First-principles data

At the hybrid DFT (HSE06) level, Li<sub>2</sub>HfO<sub>3</sub> (space group No. 71) shows a calculated direct band gap of 5.74 eV and a bandgap calculated with spin–orbit coupling (SOC) of 5.68 eV.
At the r2SCAN+rVV10 level, Bi<sub>2</sub>GeS<sub>4</sub> (space group No. 166) shows a modulus of rigidity of 25 GPa and a tensile modulus of 62 GPa.
At the DFT (r2SCAN) level, Ti<sub>3</sub>PtN (space group No. 221) shows a net spin moment of 0.00 μB/atom.
According to DFT (r2SCAN), C40 TaSi<sub>2</sub>(0001) surface (space group No. 181) (remark: on (0001), with the saddle 0.46 eV below the gas) has a DFT-r2SCAN reaction barrier for H<sub>2</sub> dissociation starting from the free molecule and clean surface of 0 eV.
At the r2SCAN+rVV10 level, Tl<sub>4</sub>TiS<sub>4</sub> (space group No. 14) shows a modulus of rigidity of 10 GPa and a tensile modulus of 26 GPa.
According to r2SCAN+rVV10, BaIn2Se2 (space group R-3m) has a mean atomic volume of 31.1 Å^3/atom.
According to DFT (r2SCAN), UZr<sub>3</sub>C<sub>4</sub>(100) surface (space group No. 139) (remark: on (100), N next to Zr, H to C) has a NH<sub>3</sub> dissociated-state energy with the fragments next to each other (r2SCAN meta-GGA) of -0.73 eV.
According to r2SCAN+rVV10, CsTbTeCl<sub>2</sub> (space group No. 62) has a formation energy of -2.25 eV/atom.
At the DFT (r2SCAN) level, InTaF<sub>6</sub> (space group No. 148) shows a calculated density of 5.23 g/cm³, a formation energy ΔE<sub>cp</sub> relative to the most competing phases of -62 meV per atom and an E<sub>coh</sub> per atom of 5.09 eV/atom.
At the DFT (r2SCAN) level, HoScRe<sub>3</sub>Os (space group No. 186) (face: (1 0 0)) shows an E<sub>surf</sub> of the energetically most favourable (100) termination of 1.85 J m-2 and a work function of the most stable (100) termination of 3.09 eV.
According to DFT (r2SCAN), Zr<sub>2</sub>O(AsO<sub>4</sub>)<sub>2</sub> (space group No. 12) has a net spin moment of 0.00 μB/atom.
At the r2SCAN+U level, Al<sub>2</sub>WO<sub>6</sub> (space group No. 136) shows a mean atomic volume of 9.6 Å^3/atom.
At the r2SCAN+rVV10 level, K<sub>8</sub>FeSb<sub>7</sub>S<sub>16</sub> (space group No. 5) shows a calculated density of 3.18 g/cm³, a formation energy ΔE<sub>cp</sub> relative to the most competing phases of 27 meV per atom and an E<sub>coh</sub> per atom of 3.40 eV/atom.
According to r2SCAN+rVV10, against HSE06's band edges, a boron-for-carbon substitution (B<sub>C</sub>) in T2-MgAl<sub>2</sub>C<sub>2</sub> (space group No. 164) has a donor transition level below the conduction band minimum of 2.23 eV, an acceptor charge transition level referenced to the VBM of 0.63 eV, an energy separation between the deepest defect level and the nearest band edge of 0.63 eV, a photon energy at the acceptor emission maximum of 1.49 eV and a classical energy barrier to non-radiative capture at the defect of 1.49 eV.
At the DFT (r2SCAN) level, ScAl3O6 (space group R-3) shows a net spin moment of 0.00 μB/atom.
According to DFT (r2SCAN), a hydrogen interstitial defect (H<sub>i</sub>) in Fe<sub>6</sub>Rh<sub>7</sub>Ga (space group No. 148) has a binding energy for single-H insertion of -0.60 eV, a change in cell volume induced by one extra hydrogen atom of 3.2 Å3, a change in total magnetic moment of the cell on adding one H atom of -0.82 μB and a total moment difference M<sub>tot</sub>(host) − M<sub>tot</sub>(host + one H atom) of 0.82 μB.
At the DFT (r2SCAN) level, a neutral cadmium vacancy defect (Vac<sub>Cd</sub>) in Cd<sub>5</sub>OS<sub>4</sub> (space group No. 119) (under cadmium-rich conditions) shows an energy of formation of 3.81 eV.
According to DFT (r2SCAN), the (211) surface of La4Mg6IrSn6 (space group Im-3m) has an E<sub>surf</sub> of 1.02 J m-2.
At the DFT (r2SCAN) level, Th<sub>8</sub>C<sub>4</sub>O (space group No. 156) shows a mean atomic volume of 23.8 Å^3/atom.
At the DFT (r2SCAN) level, KBiO<sub>3</sub> (space group No. 227) (face: (1 1 1)) shows an E<sub>surf</sub> of the energetically most favourable (111) termination of 0.24 J m-2.
At the DFT (r2SCAN) level, Ta4Mo2Ni16Ge7 (space group I4/mmm) shows a formation energy of -0.30 eV/atom.
According to DFT (r2SCAN), LaAcCoAlO<sub>6</sub>(102) surface (space group No. 131) (treated as non-magnetic) has an E<sub>surf</sub> of 1.77 J m-2.
At the DFT (r2SCAN) level, Sn<sub>2</sub>Nb<sub>2</sub>O<sub>7</sub> (space group No. 45) shows a formation energy of -2.28 eV/atom.
According to a fit to the RPA's screening (on r2SCAN's bands), CO2 (space group P42/mnm) has a range-separation parameter of the model dielectric function of 1.42 Å⁻¹.
According to RPBE, Sn5As6 (space group P-3m1) (remark: on (0001)) has a potential of zero charge (RPBE) of -0.31 V and an electrochemical double layer capacitance per unit area at the RPBE level of 11.5 μF/cm².
According to DFT (r2SCAN), Mn<sub>2</sub>Co<sub>3</sub>Ge(100) surface (space group No. 65) has an E<sub>surf</sub> of 2.03 J m-2.
At the r2SCAN+rVV10 level, HgV<sub>2</sub>O<sub>6</sub> (space group No. 68) shows a net spin moment of 0.00 μB/atom.
According to r2SCAN+rVV10, ZnTi<sub>2</sub>O<sub>2</sub>(AsO<sub>4</sub>)<sub>2</sub>(100) surface (space group No. 14) (against: Si) (remark: about 0.4 eV less on a face of like energy) has an ionization energy (IE) calculated with a semilocal XC functional of 8.22 eV and a semilocal electron affinity χ = E<sub>vac</sub> − E<sub>C</sub> of 4.70 eV.
At the DFT (PBEsol) level, PtInSi<sub>4</sub>P<sub>3</sub>(1-10) surface (space group No. 1) (remark: may be polar) shows an E<sub>surf</sub> of 1.00 J m-2.
According to DFT (r2SCAN), Ca3N4 (space group P-1) has a maximum atomic magnetic moment μ<sub>max</sub> of 0.24 μB, a μ_0M_s of 0.00 T and a min(E<sub>non</sub>-FM) − E<sub>FM</sub> of -26 meV per magnetic atom.
At the DFT (r2SCAN) level, Ni<sub>3</sub>IrSe<sub>8</sub>(11-23) surface (space group No. 148) shows an E<sub>surf</sub> of 0.52 J m-2.
At the DFT (r2SCAN) level, MnFe<sub>6</sub>B<sub>2</sub> (space group No. 71) shows a maximum atomic magnetic moment μ<sub>max</sub> of 3.27 μB, a μ_0M_s of 2.22 T, a modulus of the electron spin polarization P(E<sub>F</sub>) of 38 % and a min(E<sub>non</sub>-FM) − E<sub>FM</sub> of 10 meV per magnetic atom.